the scheelite ZrGeO4(001)/scheelite HfGeO4(001) heterointerface was studied in r2SCAN+rVV10 with HSE06 band edges, where its valence band step from the substrate to the film equals -0.05 eV and its conduction band step from the substrate to the film equals -0.47 eV.